ωB97X-D3(BJ) predicts that gaseous HfI3⁻ (singlet, anion of: hafnium triiodide) (remark: a ground state's spin is unsure) has a zero-point energy of 0.037 eV.
PBEsol (partly with r²SCAN force constants) + T-matrix and Boltzmann transport predicts that $\mathrm{Sb_{Ga}}$ in GaInZnO$_{4}$ (R3m) (ordered model, charge +2, no free-carrier scattering, 1e20 defects/cm³, averaged over directions) (remark: the same calculation in r2SCAN missed its lab check on dopants that give free carriers; the defect's scattering is probably a little low; the real, disordered material conducts heat much less well) has a lattice thermal conductivity at 300 K (with only the defect's force-constant change) of 21.3 W/(m K).
r²SCAN+rVV10 predicts that Ce-substituted Hf$_{0.25}$Zr$_{0.75}$O$_{2}$ (monoclinic, P21/c) with a Ce cation fraction of 6.25% (stress-free, one quasi-random Zr23Hf7Ce2O64 cell) has a shortest edge of the pseudocubic cell of 5.147 Å, a middle edge of the pseudocubic cell of 5.243 Å and a longest edge of the pseudocubic cell of 5.305 Å.
r²SCAN on r²SCAN+rVV10 geometries predicts that one triplet O2 molecule in a-Si:H supercell of composition H$_{12}$Si$_{108}$ (hydrogen atomic fraction 10%) (remark: not checked against measurements; a learned potential made the glass; the search can miss sites where the gas takes an electron or reacts; for the intact gas, which may also react with the glass; in some cells the gas is partly an ion, which semilocal DFT favours, or some of the gas's spin passes to the glass, or another electronic state may be lower) has a solution energy at the lowest site (from the free gas, negative if bound, median over 5 cells) of 0.08 eV.
RPBE ΔSCF on r²SCAN+rVV10 geometries predicts that a C atom (in C5MoO5; bonded to O and Mo, and to 2 Ru and Al of the surface) of reacted Mo(CO)6 (split into C5MoO5 (on Al and Ru) and CO (on Al and Ru)) on bare, unpassivated (110) RuAl (coverage 1.00 per nm²) (remark: its lab check passed, but had no case like this; other products may be lower) has a core-level C 1s binding energy (from the Fermi level, calibrated to one measured line) of 285.02 eV.
transition-state theory on optB88-vdW//r²SCAN+rVV10 gives MoCl5 adsorbed on a full inhibitor layer of (dimethylamino)trimethylsilane (bound by SiMe3(NMe2) → SiC5H14N* + ½ H2; 2.0 per nm²), less one molecule per cell, on bare (0001) face of cobalt (1.47 nm² cell) (remark: not checked against measurements; with estimated vibrations) a Arrhenius activation energy of molecular desorption (400 °C) of 4.53 eV, a log10 of the rate constant of molecular desorption in s⁻¹ (250 °C) of -25.8, a log10 of the rate constant of molecular desorption in s⁻¹ (400 °C) of -16.0 and a log10 of the rate constant of molecular desorption in s⁻¹ (550 °C) of -9.9.
r²SCAN+rVV10 predicts that the hydroxylated (111) surface of MgO bearing 13.1 bridging OH groups per nm², following uptake of 2.2 HF molecules per nm² (0.92 nm² cell) (remark: a rebuilt layer, which a real surface needn't reach) has a mean Bader charge before the modification (lifted surface O bonded to 1 H of the added atoms) of -1.43 e and a mean Bader charge after the modification (lifted surface O bonded to 1 H of the added atoms) of -1.22 e.
PBE0-D3(BJ)//ωB97X-D3(BJ) gives gaseous Ru(iPrCp)⁻ (triplet, anion of: (isopropylcyclopentadienyl)ruthenium) (remark: a ground state's spin is unsure) an electronic energy of the quintet relative to the triplet of 0.01 eV.